Computed values

1. CaO, temperature: 300: Boltzmann equation in the hybrid HSE06 average lattice thermal conductivity at 300 K from the Boltzmann transport equation (HSE06) 25.44 W/mK, HSE06 Boltzmann-transport lattice thermal conductivity κ<sub>l</sub> along the poorest-conducting direction at 300 K 25.44 W/mK, lattice thermal conductivity anisotropy ratio κ<sub>max</sub>/κ<sub>min</sub> at 300 K (BTE, HSE06) 1.00, mode-averaged relative phonon linewidth ⟨Γ/ω⟩ (HSE06 + BTE, 300 K) 1.60 %, off-diagonal fraction κ<sub>OD</sub>/κ<sub>L</sub> at 300 K from phonon Boltzmann transport at the HSE06 level 1.00 %; vs measured: thermal conductivity = 14 W/(m K) (ceramic, pore-free)
2. Pt2VO6 (C2/m), temperature: 300: Boltzmann equation in the hybrid HSE06 (remark: without scattering by spins) average lattice thermal conductivity at 300 K from the Boltzmann transport equation (HSE06) 38.06 W/mK
3. In<sub>4</sub>AsP<sub>3</sub> (P-43m, no. 215), temperature: 300: Boltzmann equation in the hybrid HSE06 average lattice thermal conductivity at 300 K from the Boltzmann transport equation (HSE06) 48.48 W/mK, HSE06 Boltzmann-transport lattice thermal conductivity κ<sub>l</sub> along the poorest-conducting direction at 300 K 48.48 W/mK, lattice thermal conductivity anisotropy ratio κ<sub>max</sub>/κ<sub>min</sub> at 300 K (BTE, HSE06) 1.00, mode-averaged relative phonon linewidth ⟨Γ/ω⟩ (HSE06 + BTE, 300 K) 0.65 %, off-diagonal fraction κ<sub>OD</sub>/κ<sub>L</sub> at 300 K from phonon Boltzmann transport at the HSE06 level 0.35 %
4. delafossite CuScO<sub>2</sub> (R-3m, no. 166), temperature: 300: Boltzmann equation in the hybrid HSE06 average lattice thermal conductivity at 300 K from the Boltzmann transport equation (HSE06) 31.72 W/mK, HSE06 Boltzmann-transport lattice thermal conductivity κ<sub>l</sub> along the poorest-conducting direction at 300 K 24.70 W/mK, lattice thermal conductivity anisotropy ratio κ<sub>max</sub>/κ<sub>min</sub> at 300 K (BTE, HSE06) 1.85, mode-averaged relative phonon linewidth ⟨Γ/ω⟩ (HSE06 + BTE, 300 K) 1.19 %, off-diagonal fraction κ<sub>OD</sub>/κ<sub>L</sub> at 300 K from phonon Boltzmann transport at the HSE06 level 0.47 %
5. Ta<sub>2</sub>Co<sub>2</sub>InSb (P-4m2, no. 115), temperature: 300: Boltzmann equation in the hybrid HSE06 average lattice thermal conductivity at 300 K from the Boltzmann transport equation (HSE06) 19.28 W/mK, HSE06 Boltzmann-transport lattice thermal conductivity κ<sub>l</sub> along the poorest-conducting direction at 300 K 18.37 W/mK, lattice thermal conductivity anisotropy ratio κ<sub>max</sub>/κ<sub>min</sub> at 300 K (BTE, HSE06) 1.07, mode-averaged relative phonon linewidth ⟨Γ/ω⟩ (HSE06 + BTE, 300 K) 0.55 %, off-diagonal fraction κ<sub>OD</sub>/κ<sub>L</sub> at 300 K from phonon Boltzmann transport at the HSE06 level 0.47 %
6. GeSi<sub>8</sub>C<sub>9</sub> (I-4m2, no. 119), temperature: 300: Boltzmann equation in the hybrid HSE06 average lattice thermal conductivity at 300 K from the Boltzmann transport equation (HSE06) 210.87 W/mK, HSE06 Boltzmann-transport lattice thermal conductivity κ<sub>l</sub> along the poorest-conducting direction at 300 K 198.20 W/mK, lattice thermal conductivity anisotropy ratio κ<sub>max</sub>/κ<sub>min</sub> at 300 K (BTE, HSE06) 1.19, mode-averaged relative phonon linewidth ⟨Γ/ω⟩ (HSE06 + BTE, 300 K) 0.14 %
7. AgAlSi2As4 (I-4), temperature: 300, grain: 50: Boltzmann equation in the hybrid HSE06 average lattice thermal conductivity at 300 K from the Boltzmann transport equation (HSE06) 12.44 W/mK, HSE06 Boltzmann-transport lattice thermal conductivity κ<sub>l</sub> along the poorest-conducting direction at 300 K 10.83 W/mK, lattice thermal conductivity anisotropy ratio κ<sub>max</sub>/κ<sub>min</sub> at 300 K (BTE, HSE06) 1.22, mode-averaged relative phonon linewidth ⟨Γ/ω⟩ (HSE06 + BTE, 300 K) 0.63 %, off-diagonal fraction κ<sub>OD</sub>/κ<sub>L</sub> at 300 K from phonon Boltzmann transport at the HSE06 level 0.61 %, directionally averaged HSE06 κ<sub>L</sub> at 300 K with 50 nm grains 3.9 W/mK
8. MgNiMnF<sub>6</sub> (P4<sub>2</sub>nm, no. 102), temperature: 300: Boltzmann equation in the hybrid HSE06 (remark: without scattering by spins) average lattice thermal conductivity at 300 K from the Boltzmann transport equation (HSE06) 7.99 W/mK, HSE06 Boltzmann-transport lattice thermal conductivity κ<sub>l</sub> along the poorest-conducting direction at 300 K 7.40 W/mK, lattice thermal conductivity anisotropy ratio κ<sub>max</sub>/κ<sub>min</sub> at 300 K (BTE, HSE06) 1.24